Simulation summary

Q: What does HSE06 hybrid DFT give for HfBi2SrS5O (P1)?
A: The calculated band gap is 2.58 eV.

Q: What does HSE06 hybrid DFT give for La2NSeF(110) surface (C2/m) (d_slab = 11.4 Å)?
A: The calculated band gap is 2.96 eV.